Calculated properties

gaseous SiMe3F⁺, doublet, cation of: fluorotrimethylsilane | ωB97X-D3(BJ) | Hirshfeld charge on Si: 0.61 e | lowest net Hirshfeld charge of an individual CH₃ ligand: 0.09 e | most positive Hirshfeld partial charge among the CH3 ligands: 0.35 e | Hirshfeld charge on F: -0.14 e | Hirshfeld spin population on the Si atom: 0.17 | lowest net spin N_α − N_β on one Me ligand (Hirshfeld partitioning): 0.06
gaseous Si(GeH3)(OMe)3, name: (germyl)trimethoxysilane | ωB97X-D3(BJ) | Hirshfeld charge on Si: 0.43 e | Hirshfeld charge on the germyl ligand: -0.03 e | Hirshfeld charge of the least positive methoxo (OCH₃) ligand: -0.14 e | highest Hirshfeld charge on a methoxy ligand: -0.13 e